First-principles data

compound; space group; method; result
NbSbZr; Pnma, no. 62; r2SCAN meta-GGA; "quadrupole coupling size (Nb) 48.7 MHz; highest NQR line (Nb) 7.91 MHz; field gradient Vzz (Sb) 4.49 ×10²¹ V/m²; field gradient's asymmetry (Sb) 0.32; quadrupole coupling size (Sb) 59.0 MHz; highest NQR line (Sb) 17.3 MHz"
At3KRb2; P-3m1, no. 164; r2SCAN+rVV10; "quadrupole coupling size (K) 0.330 MHz; highest NQR line (K) 0.165 MHz"
Ag2CuSc; I-4m2, no. 119; r2SCAN meta-GGA; "quadrupole coupling size (Cu) 8.34 MHz; highest NQR line (Cu) 4.17 MHz"
Br4I2PtRb2; I4/mmm, no. 139; r2SCAN+rVV10; "quadrupole coupling size (I) 1356 MHz; highest NQR line (I) 407 MHz; field gradient Vzz (Br) 55.5 ×10²¹ V/m²; field gradient's asymmetry (Br) 0.04; quadrupole coupling size (Br) 414 MHz; highest NQR line (Br) 207 MHz"
Br3I3Zr2; P-62m, no. 189; r2SCAN+rVV10; "quadrupole coupling size (I) 294 MHz; highest NQR line (I) 81.8 MHz; field gradient Vzz (Br) -9.24 ×10²¹ V/m²; field gradient's asymmetry (Br) 0.79; quadrupole coupling size (Br) 69.0 MHz; highest NQR line (Br) 37.9 MHz"
CoO12S3Ti; Cc, no. 9; r2SCAN+U; "quadrupole coupling size (Ti) 4.49 MHz; highest NQR line (Ti) 0.954 MHz"
ZnGa; P4/mmm; r2SCAN meta-GGA; "quadrupole coupling size (Ga) 1.93 MHz; highest NQR line (Ga) 0.966 MHz"
CuHfPt2; I4/mmm, no. 139; r2SCAN meta-GGA; "quadrupole coupling size (Cu) 20.8 MHz; highest NQR line (Cu) 10.4 MHz"
AsNiV; P-62m, no. 189; r2SCAN meta-GGA; "quadrupole coupling size (Ni) 4.68 MHz; highest NQR line (Ni) 2.36 MHz"
Ca2CrNi3P4; P-4m2, no. 115; r2SCAN meta-GGA; "quadrupole coupling size (Cr) 4.93 MHz; highest NQR line (Cr) 2.46 MHz"
GaTe4V2; C2/m, no. 12; r2SCAN+rVV10; "quadrupole coupling size (V) 2.43 MHz; highest NQR line (V) 0.466 MHz"
Al4LaNi2Sc; Amm2, no. 38; r2SCAN meta-GGA; "quadrupole coupling size (Sc) 21.5 MHz; highest NQR line (Sc) 4.47 MHz"
AlGaMg6; Amm2, no. 38; r2SCAN meta-GGA; "quadrupole coupling size (Al) 3.19 MHz; highest NQR line (Al) 0.881 MHz"
Ga10La2Mn; I4/mmm, no. 139; r2SCAN meta-GGA; "quadrupole coupling size (Mn) 32.7 MHz; highest NQR line (Mn) 9.82 MHz"
Ru2GaAl; P4/mmm; r2SCAN meta-GGA; "quadrupole coupling size (Ga) 1.85 MHz; highest NQR line (Ga) 0.924 MHz; field gradient Vzz (Al) 0.19 ×10²¹ V/m²; field gradient's asymmetry (Al) 0.00; quadrupole coupling size (Al) 0.691 MHz; highest NQR line (Al) 0.207 MHz"
IO4SrTc; C2/m, no. 12; r2SCAN+rVV10; "quadrupole coupling size (Tc) 4.13 MHz; highest NQR line (Tc) 0.655 MHz; field gradient Vzz (I) 5.32 ×10²¹ V/m²; field gradient's asymmetry (I) 0.81; quadrupole coupling size (I) 88.4 MHz; highest NQR line (I) 24.1 MHz"
LaIrIn; P-62m; r2SCAN meta-GGA; "quadrupole coupling size (In) 101 MHz; highest NQR line (In) 16.8 MHz"
As4CsF13; I-4, no. 82; r2SCAN meta-GGA; "quadrupole coupling size (As) 203 MHz; highest NQR line (As) 102 MHz"
LaPt2Cu; R-3m; r2SCAN meta-GGA; "quadrupole coupling size (Cu) 25.2 MHz; highest NQR line (Cu) 12.6 MHz"
MgP2Pd5Sr; P4/mmm, no. 123; r2SCAN meta-GGA; "quadrupole coupling size (Mg) 0.666 MHz; highest NQR line (Mg) 0.200 MHz; field gradient Vzz (P) 6.88 ×10²¹ V/m²; field gradient's asymmetry (P) 0.00"
BGeNb4; P4/mcc, no. 124; r2SCAN meta-GGA; "quadrupole coupling size (Ge) 59.0 MHz; highest NQR line (Ge) 9.84 MHz; field gradient Vzz (B) 1.24 ×10²¹ V/m²; field gradient's asymmetry (B) 0.00; quadrupole coupling size (B) 1.22 MHz; highest NQR line (B) 0.608 MHz"
NaBaInTe3; P21/m; r2SCAN+rVV10; "quadrupole coupling size (Ba) 27.4 MHz; highest NQR line (Ba) 13.9 MHz; field gradient Vzz (In) 6.43 ×10²¹ V/m²; field gradient's asymmetry (In) 0.92; quadrupole coupling size (In) 120 MHz; highest NQR line (In) 18.6 MHz"
MgAu7Ga2Bi2; C2/m; r2SCAN meta-GGA; "quadrupole coupling size (Ga) 28.2 MHz; highest NQR line (Ga) 14.2 MHz; field gradient Vzz (Bi) -15.7 ×10²¹ V/m²; field gradient's asymmetry (Bi) 0.96; quadrupole coupling size (Bi) 161 MHz; highest NQR line (Bi) 24.6 MHz"
NaCuZrSe3; Pnma; r2SCAN meta-GGA; "quadrupole coupling size (Cu) 10.8 MHz; highest NQR line (Cu) 5.42 MHz; field gradient Vzz (Zr) -2.70 ×10²¹ V/m²; field gradient's asymmetry (Zr) 0.49; quadrupole coupling size (Zr) 11.5 MHz; highest NQR line (Zr) 3.31 MHz"